Computed values

GFN1-xTB (tight binding) gives AlB3P2As2 (Cmm2, orthorhombic) a volume of 15 Å³/atom.